| compound | case | theory | remark | solute segregation energy to the lowest-energy site from a substitutional site in bulk Rh (negative if bound) [eV] |
|---|---|---|---|---|
| grain-boundary P in fcc Rh, S11 (113)[1-10] symmetric tilt boundary | area per solute atom of 0.84 nm² | RPBE | the same calculation in r2SCAN missed its lab check | -0.85 |